Q: What does r2SCAN+U give for Rb2FeF4 (space group I4/mmm)?
A: The magnetization M is 0.00 μ_B/atom.

Q: What does r²SCAN give for HoRuB4 (space group Pbam)?
A: The rigidity modulus is 193 GPa, the E is 455 GPa, the Poisson's ratio σ is 0.18, the calculated density is 8.54 g cm⁻³, the bulk modulus (K) is 236 GPa and the universal anisotropic index is 0.06.

Q: What does r2SCAN+rVV10 give for Cs$_3$Hg$_2$CdCl$_9$ (space group No. 164)?
A: The ab-plane hole mass is 0.63 m_0 and the c-axis hole mass m$_h$,c is 0.65 m_0.

Q: What does r2SCAN shifted to the HSE06 gap give for CaCuScTeSe$_2$ (space group No. 63)?
A: The long-wavelength refractive index is 2.87, the high-frequency dielectric constant is 8.23, the refractive index at a wavelength of 589 nm is 3.48, the zero-frequency electronic birefringence Δn(0) is 0.229, the Δn at 589 nm is 0.799 and the direct optical absorption onset E$_{onset}$ at 1 μm⁻¹ is 1.25 eV.

Task: estimate the r2SCAN+rVV10 result for C22H38O6 (space group P1).
Answer: calculated energy band gap 4.05 eV

Q: What does r²SCAN give for Ca$_2$Ga (space group No. 62)?
A: The abs. cross section per particle volume (small sphere in water, 400–700 nm) is 27 μm²/μm³ and the abs. cross section per particle volume (small sphere in water, 700–1350 nm) is 6.3 μm²/μm³.

Task: estimate the r2SCAN+rVV10 shifted to the HSE06 gap result for TlBaAsS$_4$ (space group No. 11).
Answer: RI at 589 nm (vibration direction 34° from a) 2.44, refractive index along the b axis at 589 nm 2.47 and refractive index n for 589 nm light polarised at 16° to the c axis 2.55

Task: estimate the r2SCAN+U+rVV10 shifted to the HSE06 gap result for CdVCl4 (space group C2/m).
Answer: refractive index at 589 nm normal to the bc plane 1.85, refractive index along the b axis at 589 nm 1.92 and RI at 589 nm (along c) 1.94